When gaseous Mo(CO)3(CNMe)⁻ (anion of: tricarbonyl(methyl isocyanide)molybdenum) is calculated with ωB97M-V//ωB97X-D3(BJ), the ground-state spin multiplicity is 2.
When the reaction MoO2Cl2 → MoO2Cl* + Cl* (dissociative adsorption) on bare WO3(001) slab of the monoclinic polymorph (1.08 nm² surface cell) is calculated with transition-state theory on HSE06-D3(BJ)//r²SCAN+rVV10 (remark: r2SCAN+rVV10 missed its lab check on barriers), the log10 of the rate constant of crossing the barrier in s⁻¹ (from the adsorbed state, 400 °C) is 7.8.
When the reaction Ru(tmm)(CO)3 → Ru(tmm)(CO)2* + CO* (Ru(tmm)(CO)3 = tricarbonyl(trimethylenemethane)ruthenium) at a full inhibitor layer of hexanethiol (bound by HexSH → C6H13S* + ½ H2; 5.6 per nm²) on clean TiN(100) (1.78 nm² supercell) is calculated with rev-vdW-DF2//r²SCAN+rVV10 (remark: not checked against measurements; from a constrained structure, not a true saddle; its electronic state is in doubt; other bonds change too), the activation barrier (from the adsorbed state) is 7.35 eV.
We ran r²SCAN+rVV10 on octafluorocyclobutane adsorbed on Si(100)-(2×1), with one H on each dimer atom (not dissociated, surface concentration 0.85E14 cm-2) and found that its deformation energy of the surface is 0.01 eV, its deformation energy of the adsorbate is 0.02 eV, its interaction energy of the deformed adsorbate and surface is -0.33 eV and its nonlocal dispersion term of the adsorption energy is -0.27 eV.